- monoclinic La2FePdO6 [C2/m]: r2SCAN+U electron mass (at 3° from c) 0.44 m_e, electron mass (along b) 0.80 m_e, electron mass (at 3° from the normal to the bc plane) 21 m_e
- monoclinic Zn2GaAsO6 [C2/c]: r²SCAN electron mass (at 9° from [101]) 0.28 m_e, electron mass (across that direction) 0.27 m_e
- Na3CoSn3S8 [R-3m]: r²SCAN electron mass (in the ab plane) 0.96 m_e, electron mass (along c) 1.4 m_e
- BiMgTaO5 [P21/c]: r²SCAN electron mass (at 2° from the normal to the bc plane) 0.93 m_e, electron mass (along b) 1.4 m_e, electron mass (at 2° from c) 5.0 m_e
- NaMg3AlMo5O20 [P-1]: r²SCAN electron mass (at 12° from b) 13 m_e
- orthorhombic SrCaMgSbAs [Cmc21]: r2SCAN+rVV10 electron mass (along a) 0.16 m_e, electron mass (along c) 0.76 m_e, electron mass (along b) 0.90 m_e
- orthorhombic Ti2VO6 [Pnnm]: r2SCAN+U electron mass (along b) 2.0 m_e, electron mass (along c) 3.2 m_e, electron mass (along a) 17 m_e
- orthorhombic CaReO4Cl·2H2O [Cmcm]: r²SCAN electron mass (along a) 1.6 m_e, electron mass (along c) 1.8 m_e, electron mass (along b) 3.0 m_e
- KTlBaF6 [P-31c]: r²SCAN electron mass (in the ab plane) 0.95 m_e, electron mass (along c) 1.0 m_e
- C24H30Ho2O18P6 [P-1]: r2SCAN+rVV10 electron mass (at 8° from a) 1.4 m_e, electron mass (at 18° from the normal to the ac plane) 4.1 m_e
- AcCrPuO6 [P-31c]: r²SCAN electron mass (in the ab plane) 48 m_e, electron mass (along c) 43 m_e
- K4FeP2S8 [P-1]: r2SCAN+rVV10 electron mass (at 25° from the normal to the bc plane) 1.8 m_e, electron mass (at 7° from [101]) 5.0 m_e, electron mass (at 2° from the normal to the ac plane) 20 m_e